With r2SCAN meta-GGA, we obtain for a chromium substitutional on manganese (Cr_Mn) in MnCoB2 (Pmc2_1, No. 26) (12.5% Cr-doped) a DOS near EF (about ±0.4 eV) of 0.481 states/eV per atom, a spin polarization P close to the Fermi level of -41.04 %, a total magnetic moment per cell of 18.13 μB and a maximum site-projected spin moment of 2.250 μB.
With DFT (PBEsol), we obtain for Ni2AuIn2 (P4/mbm, No. 127) a DOS near EF (about ±0.4 eV) of 0.508 states/eV per atom.
With DFT-LDA, we obtain for a beryllium substitutional on copper (Be_Cu) (site 1 of 2) in Cu3AsSe4 (I-42m, No. 121) (1 in every 12 substituted) a DOS near EF (about ±0.4 eV) of 0.437 states/eV per atom.
Calculations on Fe substituting for Ru in MgRuNi2C (P4/mmm) (1 in 6) with r2SCAN meta-GGA (remark: doubtful: the average over energy may be far from the value at the Fermi level itself, and can even change the other way) yield a DOS near EF (about ±0.4 eV) of 0.420 states/eV per atom.
Calculations on a neutral H interstitial in Ca3N (P63/mcm) (24-atom cell) with r2SCAN+D3(BJ)-ATM yield a DOS near EF (about ±0.4 eV) of 0.446 states/eV per atom.
Calculations on a strontium substitutional on barium (Sr_Ba) in Ba2Pt3ZnSi4 (C222, No. 21) (1 in every 6 substituted) with HSE06 hybrid DFT yield a DOS near EF (about ±0.4 eV) of 0.357 states/eV per atom.
With HSE06 hybrid DFT, we obtain for an iodine substitutional on tellurium (I_Te) in Sc6CrTe2 (P-62m, No. 189) (1 in every 6 substituted) a DOS near EF (about ±0.4 eV) of 0.554 states/eV per atom.
With r2SCAN+rVV10, we obtain for a cobalt substitutional on iron (Co_Fe) (8-fold site) in Fe3Ni (P2/m, No. 10) (16.7% Co-doped) a DOS near EF (about ±0.4 eV) of 0.640 states/eV per atom, a spin polarization P close to the Fermi level of -59.55 %, a total magnetic moment per cell of 17.5 μB and a maximum site-projected spin moment of 2.937 μB.
Calculations on the neutral platinum vacancy (V_Pt) in PtAl3 (Cmcm, No. 63) (32-atom host supercell) with HSE12 yield a DOS near EF (about ±0.4 eV) of 0.221 states/eV per atom.
Calculations on a cobalt substitutional on copper (Co_Cu) (site 6 of 6) in Cu11Sb3 (Pm, No. 6) (1 in every 22 substituted) with SCAN+rVV10 yield a DOS near EF (about ±0.4 eV) of 0.241 states/eV per atom, a spin polarization P close to the Fermi level of -3.95 % and a maximum site-projected spin moment of 1.763 μB.
Calculations on the neutral zirconium vacancy (V_Zr) in HfZrN2 (P-6m2, No. 187) (48-atom host supercell) with HISS yield a DOS near EF (about ±0.4 eV) of 0.197 states/eV per atom.
With vdW-DF3-opt1, we obtain for Li3AlCu12 (Im-3m, No. 229) a DOS near EF (about ±0.4 eV) of 0.315 states/eV per atom.
With DFT (PBEsol), we obtain for an iron substitutional on ruthenium (Fe_Ru) in MgRuAs (P4/nmm, No. 129) (1 in every 8 substituted) a DOS near EF (about ±0.4 eV) of 0.517 states/eV per atom.
With HSE06 hybrid DFT, we obtain for a calcium substitutional on molybdenum (Ca_Mo) in MoAs2 (C2/m, No. 12) (25% Ca-doped) a DOS near EF (about ±0.4 eV) of 0.177 states/eV per atom.
With MS2, we obtain for a platinum substitutional on iridium (Pt_Ir) in LaHf2Ir2 (I4/mmm, No. 139) (25% Pt-doped) a DOS near EF (about ±0.4 eV) of 0.723 states/eV per atom.
With HSE06+D3(BJ), we obtain for TaSn4S6Se4 (P3m1, No. 156) a DOS near EF (about ±0.4 eV) of 0.124 states/eV per atom.
With MS-PBEl, we obtain for a neutral titanium antisite on the cobalt site (Ti_Co) in TiCoNiZn (F-43m, No. 216) (32-atom host supercell) (remark: doubtful) a DOS near EF (about ±0.4 eV) of 0.409 states/eV per atom, a spin polarization P close to the Fermi level of 43.31 %, a total magnetic moment per cell of 9.123 μB and a maximum site-projected spin moment of 1.247 μB.
Calculations on a germanium substitutional on selenium (Ge_Se) (site 1 of 2) in 4Hb-TaSe2 (P6_3/mmc, No. 194) (1 in every 24 substituted) with r2SCAN+rVV10 yield a DOS near EF (about ±0.4 eV) of 0.514 states/eV per atom.
Calculations on a neutral Au-on-Cu antisite in PdAu6Cu (P4/mmm) (32-atom cell) with HSEsol yield a DOS near EF (about ±0.4 eV) of 0.245 states/eV per atom.
With r2SCAN+rVV10, we obtain for B2 VRu a DOS near EF (about ±0.4 eV) of 1.569 states/eV per atom.
Calculations on HfNi2Si2 (I4/mmm) with mBEEF yield a DOS near EF (about ±0.4 eV) of 0.529 states/eV per atom.
With DFT (PBEsol), we obtain for the neutral indium vacancy (V_In) (site 3 of 3) in Sc2RhIn8 (P4/mmm, No. 123) (33-atom host supercell) a DOS near EF (about ±0.4 eV) of 0.417 states/eV per atom.
With OFR2, we obtain for the neutral hafnium vacancy (V_Hf) in Hf6C (P-31m, No. 162) (28-atom host supercell) a DOS near EF (about ±0.4 eV) of 0.859 states/eV per atom.
With HSE06 hybrid DFT, we obtain for the neutral germanium vacancy (V_Ge) in Ti5Ge2Sb (I4/mcm, No. 140) (32-atom host supercell) a DOS near EF (about ±0.4 eV) of 0.689 states/eV per atom.
Calculations on MoCuAl4 (I4/mmm, No. 139) with HSE06 hybrid DFT yield a DOS near EF (about ±0.4 eV) of 0.142 states/eV per atom.
With r2SCAN meta-GGA, we obtain for HfZrN (P3m1) a DOS near EF (about ±0.4 eV) of 0.663 states/eV per atom.
With r2SCAN meta-GGA, we obtain for MnFe5PtPd (Amm2, No. 38) a DOS near EF (about ±0.4 eV) of 0.621 states/eV per atom, a spin polarization P close to the Fermi level of -54.77 % and a maximum site-projected spin moment of 3.824 μB.
With r2SCAN+SOC, we obtain for a nitrogen substitutional on carbon (N_C) (site 1 of 2) in W4C3Si (P6_3/mmc, No. 194) (16.7% N-doped) a DOS near EF (about ±0.4 eV) of 0.509 states/eV per atom.
With DFT (PBEsol), we obtain for Cu substituting for Fe in AgFe2GaTe4 (I-42m) (1 in 8) (remark: doubtful: the moment doesn't fit the electron count, so bands are partly filled on this k-mesh) a DOS near EF (about ±0.4 eV) of 0.653 states/eV per atom, a spin polarization P close to the Fermi level of -6.90 %, a total magnetic moment per cell of 3.827 μB and a maximum site-projected spin moment of 2.936 μB.
Calculations on a manganese substitutional on vanadium (Mn_V) in VCr3 (P4/mmm, No. 123) (1 in every 8 substituted) with HSE06 hybrid DFT yield a DOS near EF (about ±0.4 eV) of 0.418 states/eV per atom.
Calculations on Hf3GaC (Cmcm, No. 63) with r2SCAN+D3(BJ)-ATM yield a DOS near EF (about ±0.4 eV) of 0.495 states/eV per atom.
With r2SCAN meta-GGA, we obtain for an aluminum substitutional on zinc (Al_Zn) in SrNiCuZn (R3m, No. 160) (1 in every 8 substituted) a DOS near EF (about ±0.4 eV) of 0.482 states/eV per atom.